Computed values

| Compound | Symmetry | System | Functional | Remark | Result |
|---|---|---|---|---|---|
| CoSi (cobalt monosilicide) | P213 | unsupported (111) film with a thickness of 0.76 nm, made, 12 atomic layers thick, different top and bottom surfaces, Co outermost on top and cut 0.71 Å above the next Si layer, current flow along [10-1] at 300 K, from projections on atom-centered spheres | DFT (r2SCAN) | magnetic here, unlike the bulk, perhaps spuriously; functionals differ widely on its moments | share of the ballistic conductance (layer 7 from the top, Co) 12.9 %; share of the ballistic conductance (layer 8 from the top, Si) 0.6 %; share of the ballistic conductance (layer 9 from the top, Co) 4.7 %; share of the ballistic conductance (layer 10 from the top, Si) 2.0 %; share of the ballistic conductance (layer 11 from the top, Co) 15.7 %; share of the ballistic conductance (layer 12 from the top, Si) 1.3 % |
| MoP (molybdenum phosphide) | P-6m2 | freestanding [2-1-10]-oriented nanowire, 1.58 nm in diameter,, 44-atom Mo22P22 repeat unit, axial transport at 300 K, atomic-sphere projection | DFT (r2SCAN) | magnetic here, unlike the bulk, perhaps spuriously; functionals differ widely on its moments; the k-mesh may miscount a channel | share of the ballistic conductance (on the undercoordinated atoms) 48.0 % |